First-principles data

an O vacancy near the interface of amorphous SiO2 on amorphous InGaZnO4 (model 2), 3.4 Å into the amorphous InGaZnO4 from interface 2, at a site bonded to 1 Ga + 1 In + 1 Zn by HSE06 (remark: one site in one model; the glass itself may hold the carrier; includes a wider rearrangement of the stack; a lower structure may be missing; this method missed its lab check) → +2/0 CTL referenced to the VBM of amorphous InGaZnO4 2.25 eV, thermodynamic transition level (+2/0), energy below the conduction band minimum of amorphous InGaZnO4 0.37 eV, +2/0 CTL referenced to the VBM of amorphous SiO2 3.00 eV, thermodynamic transition level (+2/0), energy below the conduction band minimum of amorphous SiO2 4.48 eV